DFT results

ZrGeSi₄N₈ [Pm] was studied in r²SCAN+rVV10 (remark: doubtful: it includes the strain energy of another functional's geometry), where its energy of mixing from GeSi2N4 and ZrSi2N4 in the Pm structure equals 31.06 meV/atom.